DFT results

| crystal | space group | system | functional | remark | result |
|---|---|---|---|---|---|
| monoclinic hafnium oxide | - | (S_O–O_i) defect complex | HSE06 | S_O–O_i(+4) has rearranged away from the named sites | total magnetic moment in charge state +4 0 Bohr magnetons |
| wurtzite gallium nitride | P63mc, No. 186 | (Li_Ga–Li_Ga) defect complex | HSE06 | Li_Ga–Li_Ga(-4) may not be converged | total magnetic moment in charge state -4 0 Bohr magnetons |